formula	symmetry	case	experiment	method	remark	result
BaCa$_{2}$C$_{3}$N$_{6}$	No. 12	-	-	DFT (PBEsol)	-	CBM effective mass 0.59 m0
chromium gallium sulfide CrGa$_{2}$S$_{4}$	No. 164	-0.75% biaxial strain in the (0001) plane	-	DFT (r2SCAN)	-	electronic density of states near the Fermi level (within about 0.2 eV) 0.502 states/eV per atom; spin polarization near E$_{F}$ 78.53 %; largest local spin magnetic moment μ$_{spin}$ 3.633 μB
monoclinic aluminium niobate	-	+2% biaxial strain in the (001) plane	unstrained AlNbO4 (C2/m): static permittivity 12 (ceramic, microwave frequency)	DFT (PBEsol)	-	static ε$_{r}$ 15
Au$_{2}$CdHfSe$_{2}$Te$_{2}$	No. 42	-	-	BEEF-vdW	without LO-TO splitting	highest phonon wavenumber at q = 0 (without LO–TO splitting) 210 1/cm
Y$_{2}$B$_{3}$C	No. 44	-	-	r2SCAN+SOC	doubtful: it includes the strain energy of another functional's geometry	ΔE$_{mix}$ vs. P6/mmm YB$_{2}$ and P6/mmm YC$_{2}$ -64.96 meV per atom
TlCl$_{2}$Br	No. 8	at 4.5 GPa	-	r2SCAN+D3(BJ)	-	cell volume per atom 25 Å^3/atom
ordered Ta$_{1.5}$Nb$_{0.5}$W	No. 123	-	-	DFT-LDA	-	electronic density of states near the Fermi level (within about 0.2 eV) 0.909 states/eV per atom
dicalcium plumbide (Ca$_{2}$Pb)	No. 225	-	Ca2Pb (PbCl2 type, Pnma): band gap 0.46 eV	hybrid DFT (HSE06)	-	calculated band gap 1.0 eV
strontium ruthenium oxide SrRu$_{2}$O$_{6}$	No. 162	-	-	vdW-DF3-opt2	-	frequency of the lowest Γ-point optical mode (negative values denote imaginary frequencies) 103.6 1/cm
chalcopyrite zinc germanium nitride	-	-	-	DFT (PBEsol)	-	harmonic mean of the directional hole effective masses 0.406 m0; Hill-averaged shear modulus G$_{H}$ 97.71 GPa; VRH Young's modulus 248.7 GPa; single-crystal elastic constant C11 260.3 GPa; single-crystal elastic constant C12 138.5 GPa
PdCuAl$_{2}$ intermetallic	No. 123	on the lattice of PdCuZn2	-	WC	-	calculated band gap 0.0 eV
TaNb4	I4/mmm	on the lattice of TaMo4	-	vdW-DF-cx	-	electronic density of states near the Fermi level (within about 0.2 eV) 1.328 states/eV per atom
Te$_{2}$Se	No. 186	at 1.5 GPa	-	DFT-LDA	-	cell volume per atom 28 Å^3/atom
ordered Hf$_{1.5}$Zr$_{0.5}$N$_{2}$Se	No. 8	-	-	PET-OMat-S (machine-learned potential)	-	compression modulus 153 GPa
ordered HgS$_{0.5}$Se$_{0.5}$	No. 122	-	-	PET-OMAD-S (machine-learned potential)	without LO-TO splitting	highest phonon wavenumber at q = 0 (without LO–TO splitting) 259 1/cm
AlB$_{4}$N$_{5}$	No. 119	-	-	GFN1-xTB (tight binding)	-	calculated band gap 3.9 eV
cesium lead oxide Cs$_{2}$Pb$_{2}$O$_{3}$	No. 166	-	-	DFT (PBEsol)	doubtful	average high-frequency dielectric constant 4.959; long-wavelength refractive index n$_{∞}$ averaged over polarisation directions 2.227
Hg$_{3}$SSe$_{2}$	No. 36	-	-	DFT (r2SCAN)	-	formation enthalpy -0.2 eV/atom
silver copper iodide AgCu$_{2}$I$_{4}$	No. 111	+2.4% biaxial strain in the (001) plane, other dimensions held	-	GFN1-xTB (tight binding)	-	frequency of the lowest Γ-point optical mode (negative values denote imaginary frequencies) 44.74 1/cm
GaAl$_{4}$As$_{2}$N$_{3}$	No. 5	-	-	PET-OMAD-S (machine-learned potential)	-	frequency of the lowest Γ-point optical mode (negative values denote imaginary frequencies) 135.4 1/cm
hafnium germanide HfGe	No. 63	-	-	MACE-MPA-0 (machine-learned potential)	-	formation enthalpy -0.7 eV/atom
hcp Ag	P63/mmc	-	-	PET-OMAD-S (machine-learned potential)	without LO-TO splitting	highest phonon wavenumber at q = 0 (without LO–TO splitting) 171 1/cm
Cr2S3Se	P3m1	at 8 GPa	-	rVV10	-	frequency of the lowest Γ-point optical mode (negative values denote imaginary frequencies) 51.72 1/cm
Mg2Pd2Ga	Immm	-	-	PET-OMat-S (machine-learned potential)	-	frequency of the lowest Γ-point optical mode (negative values denote imaginary frequencies) 50.69 1/cm
lead silicide Pb$_{7}$Si	No. 215	-	-	DFT (PBEsol)	-	electronic density of states near the Fermi level (within about 0.2 eV) 0.272 states/eV per atom
VFeCoGa intermetallic	No. 216	-1.6% biaxial strain in the (001) plane	-	DFT (PBEsol)	-	magnetic moment per atom 0.2 μ_B/atom
TiV$_{2}$Si$_{2}$C$_{5}$	No. 156	-	-	DFT (PBEsol)	without LO-TO splitting	highest phonon wavenumber at q = 0 (without LO–TO splitting) 788 1/cm
B1 magnesium selenide	-	-1.5% uniaxial strain along [111]	unstrained MgSe (zinc blende, F-43m): band gap 4.05 eV (300 K)	hybrid DFT (HSE06)	-	calculated minimum direct band gap 3.464 eV
WPtCd intermetallic	No. 129	-3% biaxial strain in the (001) plane	-	SG4	-	electronic density of states near the Fermi level (within about 0.2 eV) 0.396 states/eV per atom; E$_{strained}$ − E$_{unstrained}$ 40.31 meV per atom; half-trace of the in-plane stress tensor (compression negative) -13.37 GPa
Cd$_{2}$BeSeTe$_{2}$	No. 44	-	-	DFT (PBEsol)	without LO-TO splitting	highest phonon wavenumber at q = 0 (without LO–TO splitting) 435 1/cm
Fe$_{2}$Pt$_{2}$Ga intermetallic	No. 12	-	-	SCAN+rVV10	doubtful: it relaxed to a cell whose proportions differ from the given one's by over 8%	magnetic moment per atom 1.3 μ_B/atom
SrBa$_{2}$Zn$_{2}$Ga$_{2}$ intermetallic	No. 166	-	-	DFT (r2SCAN)	-	room-temperature resistivity 88 μΩ cm